Q: What does r2SCAN give for interstitial Zr diffusion in hexagonal lanthanum oxide (P$\bar{3}$m1, #164) (path: the lowest for long-range travel within one plane, charge +2) (remark: a rival form or path lies close; the supercell may bias an open shell's anisotropy; not checked against measurements)?
A: The slope of the migration barrier with tensile biaxial strain in the (001) plane is 270 meV/%, the slope of the migration barrier with tensile strain under uniaxial stress along [100] (minimum over orientations) is 9 meV/% and the slope of the migration barrier with tensile strain under uniaxial stress along [100] (maximum over orientations) is 85 meV/%.

Q: What does r2SCAN give for interstitial Ti diffusion in cubic scandium oxide (Ia$\bar{3}$, #206) (path: the lowest for long-range travel, charge +2) (remark: the supercell may bias an open shell's anisotropy; not checked against measurements)?
A: The slope of the migration barrier with tensile biaxial strain in the (001) plane (minimum over orientations) is -244 meV/%, the slope of the migration barrier with tensile biaxial strain in the (001) plane (maximum over orientations) is 104 meV/%, the slope of the migration barrier with tensile strain under uniaxial stress along [110] (minimum over orientations) is -196 meV/% and the slope of the migration barrier with tensile strain under uniaxial stress along [110] (maximum over orientations) is 96 meV/%.